- SnCd₂S₂Se (I4mm): DFT (LDA) DOS near EF (about ±0.2 eV) 0.173 states/eV per atom